Computed values

We ran HSE06 on In$_3$Al$_4$P$_4$As$_3$ (space group R3m) (under an applied pressure of 1 GPa) and found that its lattice constant a is 4.041 Å, its lattice constant c is 69.50 Å, its density is 4.059 g/cm³, its mean distance to the nearest neighbour is 2.438 Å, its shortest distance from P to its first shell of neighbours is 2.350 Å and its longest distance from P to its first shell of neighbours is 2.551 Å.
When ZrCu$_2$Sn (space group P6$_3$/mmc) is calculated with PBEsol, the density of states within about 0.2 eV of the Fermi level is 0.256 states/eV per atom, the shear modulus (Hill average) is 53.35 GPa, the Young's modulus (Hill average) is 141.1 GPa, the elastic constant C11 is 209.8 GPa, the elastic constant C12 is 132.2 GPa and the elastic constant C13 is 81.48 GPa.
We ran r2SCAN on Mg$_2$ScIn (space group P4/mmm) and found that its density of states within about 0.2 eV of the Fermi level is 0.531 states/eV per atom and its mean Fermi velocity is 5.916 10⁵ m/s.
We ran r2SCAN+SOC on rocksaline MgMoN$_2$ and found that its theoretical smallest direct gap is 1.733 eV.
When InSbSe$_3$ (space group Cmc2$_1$) (uniaxial [100] strain of +3%) is calculated with MACE-MPA-0+D3(BJ) (machine-learned potential), the lowest optical phonon at the zone centre (negative if imaginary) is 27.25 cm⁻¹.
When ordered SrSe$_{0.25}$Te$_{0.75}$ (space group Cmmm) (fixed Ba$_4$SeTe$_3$ cell) is calculated with HSE06 (remark: without LO-TO splitting), the highest zone-center phonon is 134 cm-1.
We ran PET-OMat-S (machine-learned potential) on LiBeN (space group P2$_1$/c) and found that its formation energy is -0.93 eV/atom.
We ran PBEsol on Hf$_2$WPt (space group Fm$\bar{3}$m) and found that its lowest optical phonon at the zone centre (negative if imaginary) is 134.4 cm⁻¹, its electron-phonon coupling constant λ is 0.105 and its electrons' mean free path at 300 K is 23.16 nm.
When CrIr3 (space group Pm-3m) is calculated with PBEsol, the formation energy is -0.21 eV/atom.
When ordered ZnSe$_{0.75}$Te$_{0.25}$ (space group Pmm2) is calculated with PBEsol, the lowest optical phonon at the zone centre (negative if imaginary) is 52.17 cm⁻¹, the mean lattice thermal conductivity at 300 K is 12.22 W/(m K) and the mean lattice thermal conductivity at 300 K with a single isotope of each element is 12.68 W/(m K).
We ran PBEsol on HfScInAl (space group I4/mmm) and found that its lowest optical phonon at the zone centre (negative if imaginary) is 96.14 cm⁻¹.
When VPd$_2$Au (space group Fmmm) is calculated with BLYP, the theoretical band gap is 0.00 eV.